{"formula": "tetragonal AlAsBiIn", "sg": "P-4m2", "xc": "PET-MAD-S 1.6 (machine-learned potential)", "lowest q = 0 optical phonon frequency ν_opt (minus sign if imaginary) [1/cm]": 35.54, "lattice thermal conductivity (κxx + κyy + κzz)/3 at 300 K [W/m·K]": 7.125, "lattice thermal conductivity perpendicular to the c axis at 300 K [W/m·K]": 8.498, "phonon thermal conductivity along the c-axis at 300 K [W/m·K]": 4.379, "Tr(κL)/3 at 300 K with zero isotopic mass variance [W/m·K]": 7.129}
{"formula": "MgMoN2", "sg": "P63/mmc", "case": "+4.5% biaxial strain in the (10-10) plane, other dimensions held", "xc": "DFT-PBEsol", "lowest q = 0 optical phonon frequency ν_opt (minus sign if imaginary) [1/cm]": 93.00, "average ε∞": 12.04, "long-wavelength index of refraction (isotropic average)": 3.470}
{"formula": "tetragonal Ga2ScZr3", "sg": "P-4m2", "xc": "MACE-MPA-0 (machine-learned potential)", "lowest q = 0 optical phonon frequency ν_opt (minus sign if imaginary) [1/cm]": 68.93}
{"formula": "monoclinic AlGa3P2Sb2", "sg": "C2", "case": "under biaxial strain of -3% in the (100) plane", "xc": "DFT-r2SCAN", "lowest q = 0 optical phonon frequency ν_opt (minus sign if imaginary) [1/cm]": 74.46, "average ε∞": 11.19, "long-wavelength index of refraction (isotropic average)": 3.345}
{"formula": "rhombohedral S7SeSn3Ti", "sg": "R3m", "xc": "PET-OMat-S (machine-learned potential)", "lowest q = 0 optical phonon frequency ν_opt (minus sign if imaginary) [1/cm]": 31.23}
{"formula": "monoclinic AlZn2", "sg": "C2/m", "case": "fixed Au2Al cell", "xc": "PET-OMAD-S (machine-learned potential)", "lowest q = 0 optical phonon frequency ν_opt (minus sign if imaginary) [1/cm]": 58.51}
{"formula": "ZrPtS3Te", "sg": "P3m1", "xc": "HSE06+D3(BJ)", "lowest q = 0 optical phonon frequency ν_opt (minus sign if imaginary) [1/cm]": 37.91}
{"formula": "CsScSe2", "sg": "P-3m1", "xc": "PET-OMAD-S (machine-learned potential)", "lowest q = 0 optical phonon frequency ν_opt (minus sign if imaginary) [1/cm]": 52.30}
{"formula": "monoclinic Ba2CaSe4Sr", "sg": "P2/m", "xc": "DFT-r2SCAN", "lowest q = 0 optical phonon frequency ν_opt (minus sign if imaginary) [1/cm]": 59.88, "lattice thermal conductivity (κxx + κyy + κzz)/3 at 300 K [W/m·K]": 4.168, "Tr(κL)/3 at 300 K with zero isotopic mass variance [W/m·K]": 4.240}
{"formula": "Heusler AlRu2Ta", "sg": "Fm-3m", "xc": "DFT-PBEsol", "lowest q = 0 optical phonon frequency ν_opt (minus sign if imaginary) [1/cm]": 175.2}
{"formula": "rhombohedral GeO6TiZn2", "sg": "R3", "xc": "DFT-HSE06", "lowest q = 0 optical phonon frequency ν_opt (minus sign if imaginary) [1/cm]": 110.7}
{"formula": "cubic BaFeO3", "sg": "Pm-3m", "case": "under biaxial strain of +2.4% in the (111) plane", "xc": "DFT-r2SCAN", "lowest q = 0 optical phonon frequency ν_opt (minus sign if imaginary) [1/cm]": -160.4}
{"formula": "tetragonal O4PbZn3", "sg": "P-4m2", "xc": "MACE-MPA-0 (machine-learned potential)", "lowest q = 0 optical phonon frequency ν_opt (minus sign if imaginary) [1/cm]": 48.15}
{"formula": "tetragonal CdLa2N2", "sg": "I4/mmm", "xc": "PET-MAD-S 1.6 (machine-learned potential)", "remark": "doubtful: it relaxed to a cell whose proportions differ from the given one's by over 8%", "lowest q = 0 optical phonon frequency ν_opt (minus sign if imaginary) [1/cm]": 53.00}
{"formula": "orthorhombic GeSi2Sn3", "sg": "Imm2", "case": "under biaxial strain of -0.5% in the (001) plane", "xc": "PET-OMat-S+D3(BJ) (machine-learned potential)", "lowest q = 0 optical phonon frequency ν_opt (minus sign if imaginary) [1/cm]": 57.12}
{"formula": "tetragonal HfN4W4Zr3", "sg": "I4mm", "xc": "DFT-PBEsol", "lowest q = 0 optical phonon frequency ν_opt (minus sign if imaginary) [1/cm]": 117.6}
{"formula": "A15 V3Au", "sg": "Pm-3n", "case": "-1.6% biaxial strain in the (110) plane", "xc": "DFT-PBEsol", "lowest q = 0 optical phonon frequency ν_opt (minus sign if imaginary) [1/cm]": 83.50}
{"formula": "cubic GaHfIrMg", "sg": "F-43m", "xc": "DFT-HSE06", "lowest q = 0 optical phonon frequency ν_opt (minus sign if imaginary) [1/cm]": 93.43}
{"formula": "monoclinic hafnium molybdate", "sg": "C2/c", "case": "under biaxial strain of +2% in the (001) plane, other dimensions fixed", "xc": "DFT-PBEsol", "lowest q = 0 optical phonon frequency ν_opt (minus sign if imaginary) [1/cm]": 69.03}
{"formula": "Ba2ScBiO6", "sg": "R-3", "case": "+2% biaxial strain in the (0001) plane, other dimensions held", "xc": "DFT-PBEsol", "lowest q = 0 optical phonon frequency ν_opt (minus sign if imaginary) [1/cm]": 44.35}
{"formula": "hexagonal iron germanide", "sg": "P6/mmm", "case": "under biaxial strain of +3% in the (10-10) plane", "xc": "DFT-PBEsol", "lowest q = 0 optical phonon frequency ν_opt (minus sign if imaginary) [1/cm]": 123.3}
{"formula": "hexagonal KSe2Ta", "sg": "P-6m2", "xc": "DFT-PBEsol", "lowest q = 0 optical phonon frequency ν_opt (minus sign if imaginary) [1/cm]": 101.8}
{"formula": "monoclinic MgNb2S6", "sg": "C2/m", "case": "fixed MgV2S6 cell", "xc": "DFT-PBEsol", "lowest q = 0 optical phonon frequency ν_opt (minus sign if imaginary) [1/cm]": 38.12, "average ε∞": 10.06, "long-wavelength index of refraction (isotropic average)": 3.172}
{"formula": "cubic HfPd2Sn", "sg": "Fm-3m", "case": "fixed LiPd2Sn cell", "xc": "PET-OMat-S (machine-learned potential)", "lowest q = 0 optical phonon frequency ν_opt (minus sign if imaginary) [1/cm]": 124.4}
{"formula": "hexagonal HfNiP", "sg": "P-6m2", "case": "under biaxial strain of +2.4% in the (0001) plane, other dimensions fixed", "xc": "DFT-r2SCAN", "lowest q = 0 optical phonon frequency ν_opt (minus sign if imaginary) [1/cm]": 119.2}
{"formula": "hexagonal SeTi2", "sg": "P6_3/mmc", "case": "under biaxial strain of -1.2% in the (0001) plane", "xc": "SevenNet-l3i5 (machine-learned potential)", "lowest q = 0 optical phonon frequency ν_opt (minus sign if imaginary) [1/cm]": 84.03}
{"formula": "trigonal Mn2O6Y", "sg": "P-31m", "xc": "DFT-PBEsol", "lowest q = 0 optical phonon frequency ν_opt (minus sign if imaginary) [1/cm]": 158.5}
{"formula": "BaPbNb2O6", "sg": "Fm-3m", "case": "at 7.5 GPa", "xc": "AM05", "lowest q = 0 optical phonon frequency ν_opt (minus sign if imaginary) [1/cm]": 62.56}
{"formula": "NiCuSn4", "sg": "P4/mmm", "case": "+2.4% shear strain between [110] and [001]", "xc": "DFT-r2SCAN", "lowest q = 0 optical phonon frequency ν_opt (minus sign if imaginary) [1/cm]": 63.57}
{"formula": "AgNi2Ga", "sg": "P4/mmm", "xc": "optB88-vdW", "lowest q = 0 optical phonon frequency ν_opt (minus sign if imaginary) [1/cm]": 60.94}
{"formula": "Cs2CaCd2S4", "sg": "C2/m", "case": "+1.2% uniaxial strain along [100]", "xc": "DFT-r2SCAN", "lowest q = 0 optical phonon frequency ν_opt (minus sign if imaginary) [1/cm]": 40.58, "average ε∞": 4.232, "long-wavelength index of refraction (isotropic average)": 2.057}
{"formula": "monoclinic Au3BiTe4", "sg": "C2/m", "xc": "DFT-HSE06", "lowest q = 0 optical phonon frequency ν_opt (minus sign if imaginary) [1/cm]": -69.67}